At the r2SCAN level, a neutral Y vacancy in YB2C2 (space group P4/mbm) (40-atom cell, from the pure elements) shows a formation energy of 3.20 eV.
At the mBEEF level, Bi substituting for Ca in Ca2Al2O5 (space group Ima2) (1 in 8) shows a net magnetic moment of the simulation cell (spin only) of 1 μ_B and a largest local magnetic moment (spin contribution) of 0.328 μ_B.
According to HSE06, a neutral tantalum-on-molybdenum antisite (Ta<sub>Mo</sub>) in Mo1 Nb1 P3 Ta1 (space group Amm2) (30-atom supercell) has a DOS within ~0.4 eV of E<sub>F</sub> of 0.243 states/eV per atom.
According to SOGGA, tin replacing germanium (Sn<sub>Ge</sub>) in Ca3 Ga3 Ge2 Pd1 (space group P31m) (1-in-6 replacement) has a substitution energy of 0.31 eV.
According to HSE03, a neutral molybdenum-on-selenium antisite (Mo<sub>Se</sub>) (site 4 of 6) in Mo3 Nb1 Se6 Te2 (space group P3m1) (36-atom supercell) (remark: doubtful: the cells may differ in a second way, such as a distortion that only some of them made, so their differences needn't come from the stated change) has a DOS within ~0.4 eV of E<sub>F</sub> of 0.135 states/eV per atom.
According to r2SCAN0, phosphorus replacing oxygen (P<sub>O</sub>) in Ba1 Cu2 O2 (space group I4<sub>1</sub>/amd) (1-in-12 replacement) has a theoretical E<sub>LUMO</sub> − E<sub>HOMO</sub> of 1.840 eV, a net magnetic moment of the simulation cell (spin only) of 1 μ_B and a largest local magnetic moment (spin contribution) of 0.280 μ_B.
At the AM05 level, AgPd4Sn (space group R3) (remark: doubtful: it includes the strain energy of another functional's geometry) shows a formation enthalpy of -0.29 eV per atom.
At the r2SCAN level, Li3 Mg1 Rh4 Zn4 (space group Cm) shows an average distance between Mg and its 14 nearest neighbours of 2.789 Å and an average distance between Li and its 14 nearest neighbours of 2.782 Å.